Simulation summary

| Crystal | Symmetry | Theory | Result |
|---|---|---|---|
| Pb$_2$BiVO$_6$ | Pnma, orthorhombic | DFT (r2SCAN) | magnitude of C$_Q$(V) 4.20 MHz; highest nuclear quadrupole resonance frequency of vanadium 0.882 MHz |
| Ta$_2$NbIn | P4/mmm, tetragonal | DFT (r2SCAN) | In 5p orbital occupancy per atom 2.5; DOS-weighted average of E − E$_F$ over occupied In 5p states -3.04 eV |